Computed values

Q: What does DFT (r2SCAN) give for a self-trapped hole (STH) in Li2PdO2 [Immm]?
A: The polaron self-trapping energy is 0.23 eV, the energy level above the valence band maximum is 0.63 eV and the energy cost of the lattice distortion is 0.40 eV.

Task: estimate the DFT (r2SCAN) result for a self-trapped electron polaron in Li4Ta3NbO12 [R3].
Answer: polaron self-trapping energy 0.65 eV, level position below the CBM 1.52 eV, energy cost of the lattice distortion 0.87 eV and activation energy for hopping 0.19 eV

Task: estimate the r2SCAN+rVV10 result for a self-trapped electron polaron in C6H4Ag2N2O5 [P21/c].
Answer: polaron self-trapping energy 0.49 eV, level position below the CBM 0.98 eV, energy cost of the lattice distortion 0.49 eV and activation energy for hopping 0.09 eV

Task: estimate the DFT (r2SCAN) result for a self-trapped hole in Zr3N4 [Pnma] (remark: no self-trapped carrier was found).
Answer: polaron self-trapping energy 0.00 eV